We ran r2SCAN+SOC on SrLaFe2O6 (#225) (remark: doubtful: the cell and its end members may not have kept one structure) and found that its enthalpy of mixing ΔH_mix from the Pm-3m end members SrFeO3 and LaFeO3 is -45.36 meV per atom.